DFT results

formula; space group; system; method; remark; result
AlSb (aluminum antimonide); F-43m; recoiling Sb atom, PKA coordinated by 4 Al, 144-atom supercell, 0 K, recoil direction [-0.2 -1 -0.57], 29° from the direction to a bonded neighbor, impact parameter 1.3 Å with the Al atom 2.3 Å ahead, single trajectory, PKA energy 17.2 eV; PBEsol on r2SCAN geometries; not checked against measurements; trajectory's peak potential energy above that of the defect-free crystal 12.12 eV
MoC (molybdenum monocarbide); P-6m2; manganese diffusing by the vacancy mechanism, on the C sublattice, in a pair with one C vacancy; optB86b-vdW on r2SCAN geometries; the same calculation in r2SCAN missed its lab check; Q at fixed vacancy concentration 2.15 eV
amorphous In-Zn-O with In:Zn = 1:2; -; mean spectrum of 8 random O atoms, non-defective cell, melt-quench realization 3, spectrum broadened by 1 eV, photon energies calibrated using the experimental ZnO peak; r2SCAN with a full core hole; "not checked against measurements; a learned potential made the glass"; "O K-edge absorption cross section at the 1st of 2 peaks 1.01 Mb; σ_peak (O K-edge, 2nd of 2 peaks) 0.72 Mb"
amorphous InGaZnO_x (In/Ga/Zn molar ratio 4/1/1); -; "nearest metal to an H on metal at an O vacancy holding one H (charge -1; with two electrons trapped on metals)"; LAK ΔSCF on r2SCAN geometries; "not checked against measurements; a learned potential made the glass; without the cell's charged background, about 0.2 eV higher per unit of positive charge; most sites may ionize in a larger cell; some sites include a lasting rearrangement of the glass; most sites are probably less stable than at charge +1"; "Zn 2p XPS binding-energy shift from the element's average in the defect-free film (mean over 6 Zn-occupied sites) -0.12 eV; Zn 2p XPS binding-energy shift from the element's average in the defect-free film (lowest of 6 sites occupied by Zn) -0.46 eV; Eb(Zn 2p, highest of 6 Zn sites) − Eb(Zn 2p, defect-free film mean) 0.53 eV"
amorphous InGaZnO4 with 6.9 OH per nm²; -; "band of the Ga-O stretch of OH bonded to Ga (mixed with the bend of OH bonded to two Zn; the lower in wavenumber of 2 such; 2 modes per cell) at the reacting site before the step O-H* + AlMe3 → O-AlMe2* + CH4, 1.2 nm² cell"; r2SCAN+rVV10; "such values missed their lab check in r2SCAN+rVV10; one small patch, and a learned potential made the glass"; "intensity-weighted mean harmonic frequency 619 cm-1; ω_harm (D in place of H) 513 cm-1"
sphalerite (zinc(II) sulfide); -; interstitial carbon (C_i); DD-RSH-CAM; -; d_min(C–S), q = -2 1.76 angstrom
amorphous Ga-Zn-O with Ga:Zn = 2:1; -; "Ga atom (bonded to 4 O; 3.17 Å from the defect) at an O vacancy holding one H (charge +1; as H on metal; the missing O was bonded to 2 Ga and 1 Zn; nearest metals Ga at 1.7 Å, Zn at 3.0 Å, Ga at 3.0 Å, Ga at 3.2 Å and Ga at 3.5 Å)"; DFT-r2SCAN; "not checked against measurements; a learned potential made the glass; includes a lasting rearrangement of the glass; without the cell's charged background, about 0.2 eV higher per unit of positive charge; with the core hole its sign may differ"; "initial-state Ga 1s core-level binding energy shift relative to the Ga average in the defect-free film -0.14 eV; Ga 1s BE shift (initial state only, same atom, defective minus pristine) 0.17 eV"
gaseous Ni(SiCl3)(tmeda)Cl; -; tmeda: tetramethylethylenediamine; ωB97X-D3(BJ); a ground state's spin is unsure; net dipole moment 9.16 D